DFT results

crystal, symmetry, case, functional, remark, result
MgIr2Al, "P4/mmm, tetragonal", -, DFT (r2SCAN), -, principal component of the electric field gradient at the magnesium site -0.23 ×10²¹ V/m²; Mg quadrupolar asymmetry parameter ηQ 0.00; magnitude of the Mg quadrupole coupling constant 1.10 MHz; highest zero-field quadrupole resonance frequency of the Mg nuclei 0.329 MHz; principal component of the electric field gradient at the aluminum site 0.64 ×10²¹ V/m²; Al quadrupolar asymmetry parameter ηQ 0.00
SrTi2Pt2, "I4/mmm, tetragonal", -, DFT (r2SCAN), -, unscreened free-electron (Drude) plasma energy 3.25 eV; lowest principal unscreened plasma frequency 2.65 eV; energy of the lowest plasmon mode 11.75 eV; solar energy absorption of an opaque layer 50 %; visible light transmittance of a 10 nm film 32 %; hyperbolic window width 0.00 eV
Y3BiSb2, "Immm, orthorhombic", -, r2SCAN+rVV10, -, Fermi-level density of states g(EF) in the presence of SOC 0.13 per eV per atom
Gd2RuO6, "C2/c, monoclinic", 155Gd Mössbauer spectrum, DFT (r2SCAN), -, ⟨δ⟩ relative to the SmPd3 source 0.54 mm/s
PdUSe6, "P-1, triclinic", -, r2SCAN+rVV10, -, average volume per atom 24.7 Å³/atom
K3OsN3, "Cmcm, orthorhombic", -, DFT (r2SCAN), -, E_hull 0.0 meV atom⁻¹; atomisation energy per atom 3.87 eV atom⁻¹; ρ_calc 3.82 g/cc; DFT+SOC formation energy -0.288 eV atom⁻¹
GaPO4, P21, -, DFT (r2SCAN), -, electron effective mass at 5° from the normal to the ab plane 0.54 mₑ; me* along b 0.55 mₑ; electron effective mass me* at 5° from a 0.56 mₑ
ilmenite-type TiSnO3, R-3, -, r2SCAN+rVV10, -, ab-plane hole mass 0.39 mₑ; effective hole mass along the crystallographic c axis 0.66 mₑ
Y3ZrAl8, "P3m1, trigonal", -, DFT (r2SCAN), -, Y-4d N(EF) per eV per Y atom 0.79; Zr-4d N(EF) per eV per Zr atom 1.18; Al-3p N(EF) per eV per Al atom 0.18
Cr2P3O10, "P2_1/m, monoclinic", -, r2SCAN+U, -, maximum spin moment within an atomic sphere 2.77 μB; energy of the most stable non-altermagnetic spin configuration with respect to the most stable altermagnetic one -14 meV per magnetic atom
MnNpTiO6, "P-31c, trigonal", -, r2SCAN+U, -, net magnetization 0.67 Bohr magnetons per atom
Sr2FePdO6, "R-3, rhombohedral", -, hybrid DFT (HSE06), -, computed spin-resolved band gap (one channel) 2.19 eV
Cu3O2Cl2, "P-1, triclinic", -, r2SCAN+rVV10, -, net magnetization 0.00 Bohr magnetons per atom
MgZn6Ga2, "Immm, orthorhombic", -, DFT (r2SCAN), -, ΔHf 0.04 eV atom⁻¹
NdRh3Si2, "Imma, orthorhombic", -, DFT (r2SCAN), -, principal component of the electric field gradient at the silicon site -3.32 ×10²¹ V/m²; Si quadrupolar asymmetry parameter ηQ 0.75
BiGaF6, R-3, -, DFT (r2SCAN), -, "electron occupation of the 4p subshell per gallium atom 0.6; gallium 4p band centre (filled states only, valence band top at zero) -3.88 eV; electron occupation of the 2p subshell per fluorine atom 5.6; fluorine 2p band centre (filled states only, valence band top at zero) -2.51 eV"
MgZnAl, Pnma, -, DFT (r2SCAN), -, C_abs/V of a small sphere in water (400–700 nm) 6.5 μm²/μm³; C_abs/V of a small sphere in water (700–1350 nm) 2.8 μm²/μm³
AgSO4·H2O, P-1, -, DFT (r2SCAN), -, B/G ratio 2.14; longitudinal elastic wave velocity (vl) 3.89 km/s; sound velocity vT (shear mode) 2.09 km/s; average acoustic velocity 2.33 km/s; θD 310 K; minimal lattice thermal conductivity (k_min) 0.90 W/(m·K)
Ru(TeO3)2, "P2_1/c, monoclinic", 99Ru Mössbauer spectrum, DFT (r2SCAN), -, δ(Ru) relative to metallic Ru -0.24 mm/s; e²qQ for Ru 1.45 mm/s; principal component of the electric field gradient at the ruthenium site 18.8 ×10²¹ V/m²; Ru quadrupolar asymmetry parameter ηQ 0.07
Rb3PrTm2Te6, "C2/m, monoclinic", -, hybrid DFT (HSE06), 4f levels left out, computed Eg^dir 2.59 eV
Nb2NiSi2, C2/m, -, DFT (r2SCAN), -, G 115 GPa; Young's modulus (Y) 292 GPa; Poisson's ratio 0.27; ρ_calc 7.04 g/cc; B 213 GPa; universal elastic anisotropy index 0.18
Ba5Cr3O12F, P63, -, r2SCAN+U, -, band-gap shift per unit pressure 0.9 meV/GPa; computed dE_g/d ln V -0.06 eV; computed aV (lowest direct gap) -0.08 eV; logarithmic volume derivative of the magnetic moment 0.13; B 63.7 GPa
NaLi2NpBr6, "R3, rhombohedral", -, r2SCAN+U, -, ΔHf -1.81 eV atom⁻¹
V5B2Sb, I4/mcm, 121Sb Mössbauer spectrum, DFT (r2SCAN), -, Sb Mössbauer isomer shift with respect to InSb 2.75 mm/s; e²qQ for Sb -3.72 mm/s; principal component of the electric field gradient at the antimony site 8.49 ×10²¹ V/m²; Sb quadrupolar asymmetry parameter ηQ 0.00
Hf4Ir3Pd, Pm, -, DFT (r2SCAN), -, G 47.3 GPa; Young's modulus (Y) 130 GPa; Poisson's ratio 0.38; ρ_calc 16 g/cc; B 169 GPa; universal elastic anisotropy index 1.5
Ti4GaC2Sb, "P-6m2, hexagonal", -, DFT (r2SCAN), -, Ti-3d N(EF) per eV per Ti atom 0.56; Ga-4s N(EF) per eV per Ga atom 0.018; Ga-4p N(EF) per eV per Ga atom 0.12; C-2p N(EF) per eV per C atom 0.042; Sb-5s N(EF) per eV per Sb atom 0.020; Sb-5p N(EF) per eV per Sb atom 0.38
Ni6SiAs, "P4/mmm, tetragonal", -, DFT (r2SCAN), -, average Bader volume of Ni 10.3 Å³; average Bader volume of Si 10.8 Å³; average Bader volume of As 13.8 Å³
Rh5CuGa6, Immm, -, DFT (r2SCAN), -, bulk elastic modulus 191 GPa
C13H15Cl2NO2, "P-1, triclinic", -, r2SCAN+rVV10, -, n-type DOS effective mass 4.4 mₑ; CB effective density of states at 300 K 2.3e+20 cm^-3; energy difference between the first and second conduction bands 0.40 eV; hole effective mass 11 mₑ; mh* (DOS) 9.1 mₑ; effective density of states for holes at T = 300 K 6.9e+20 cm^-3
La3IrGe3, C2/m, -, DFT (r2SCAN), -, Fermi-level density of states g(EF) in the presence of SOC 0.65 per eV per atom
MgMnGa2, "P4/mmm, tetragonal", -, DFT (r2SCAN), -, unscreened free-electron (Drude) plasma energy 5.51 eV; lowest principal unscreened plasma frequency 5.37 eV; energy of the lowest plasmon mode 14.41 eV; plasmonic quality factor −ε1/ε2 at 633 nm 0.27; solar energy absorption of an opaque layer 32 %; visible light transmittance of a 10 nm film 14 %
ZrNiRhIr, "Pmmm, orthorhombic", -, DFT (r2SCAN), -, electron occupation of the 4d subshell per zirconium atom 3.0; mean energy of the filled zirconium 4d states measured from the Fermi level -3.10 eV; electron occupation of the 3d subshell per nickel atom 8.8; mean energy of the filled nickel 3d states measured from the Fermi level -1.82 eV; electron occupation of the 4d subshell per rhodium atom 8.3; mean energy of the filled rhodium 4d states measured from the Fermi level -2.75 eV